DFT results

With DFT-r2SCAN, we obtain for a slab cut parallel to the (110) plane of Mn2Fe3Co2 (about 11 Å thick (on the ordered crystal's own axes)) (remark: doubtful: the cell isn't fully relaxed) an electron work function of 4.4 eV. Calculations on the (10-10) facet of Mg4Rh2Ag3 (P-3m1) (3.8 Å film) with DFT-PBEsol (remark: doubtful) yield an electron work function of 3.6 eV. With DFT-r2SCAN, we obtain for a (100) film of MoB (about 8 Å thick) an electron work function of 4.4 eV. Calculations on the (1 0 0) facet of TlCuF3 (I4/mcm) (8.9 Å film) with r²SCAN+rVV10+SOC yield an electron work function of 6.3 eV. With r²SCAN+SOC, we obtain for the (101) surface of W4Rh5Zn (P4/mmm) (8.2 Å film) an electron work function of 4.3 eV. Calculations on the (1 1 0) facet of Zr4NiZn3 (P4/mmm) (6.9 Å film) with DFT-r2SCAN yield an electron work function of 4.0 eV. With DFT-PBEsol, we obtain for the (1 1 0) facet of BaSrPt (F-43m) (21.0 Å film) an electron work function of 2.5 eV. With DFT-PBEsol, we obtain for the (1 0 0) facet of IrBiS (Pca2_1) (9.2 Å film) an electron work function of 4.6 eV. Calculations on a slab cut parallel to the (001) plane of La4GeSb (about 9 Å thick (on the ordered crystal's own axes), with P for the outermost Sb) with DFT-HSE06 yield an electron work function of 3.1 eV. With DFT-PBEsol, we obtain for the (11-20) facet of PdGaO2 (R-3m) (13.2 Å film) an electron work function of 4.7 eV. With DFT-PBEsol, we obtain for the (0 0 1) facet of WPt3Ni (C2/c) (8.8 Å film) an electron work function of 5.5 eV. With BEEF-vdW, we obtain for the (010) surface of NiAgSe3 (C2/m) (11.6 Å film) an electron work function of 5.4 eV. Calculations on a (001) film of Y6Ru5Ag (about 7 Å thick ({110} on the underlying cubic axes), with Rh for the outermost Ru) with DFT-r2SCAN yield an electron work function of 3.5 eV. With DFT (LDA), we obtain for the (101) surface of Mg5Au3 (I4/mcm) (11.9 Å film) an electron work function of 4.0 eV. Calculations on a slab cut parallel to the (10-11) plane of vanadium diboride (about 8 Å thick) with rVV10 yield an electron work function of 4.8 eV. Calculations on the (110) surface of MgYPd2 (P4/mmm) (9.5 Å film) with DFT-HSE06 yield an electron work function of 3.5 eV. Calculations on the (1 1 0) facet of MgSc3Ni2 (P4/mmm) (4.4 Å film) with DFT-r2SCAN yield an electron work function of 3.2 eV. With SCAN+rVV10, we obtain for the (11-20) facet of Hf2AsP (P6_3/mmc) (9.2 Å film) an electron work function of 4.0 eV. With DFT-r2SCAN, we obtain for the (1 0 1) facet of vanadium dioxide (I4/m) (8.1 Å film) an electron work function of 5.6 eV. In experiments on VO2 (P21/c), the work function is 4.81 eV. Calculations on the (1 1 0) facet of CrAu8 (I4/mmm) (12.2 Å film) with DFT-PBEsol yield an electron work function of 5.1 eV. With r²SCAN+rVV10, we obtain for the (1 1 0) facet of Zr5In3 (Fmmm) (7.6 Å film) an electron work function of 4.2 eV. With HSE12s, we obtain for the (10-10) facet of Ti6ZnAs2 (P-62m) (11.9 Å film) an electron work function of 3.7 eV. Calculations on the (1 1 0) facet of Ti2CoGa (P4/mmm) (3.9 Å film) with DFT (LDA) yield an electron work function of 4.2 eV. With DFT-HSE06, we obtain for the (1 0 0) facet of Ru3CoAl4 (I4/mmm) (4.2 Å film) an electron work function of 4.8 eV.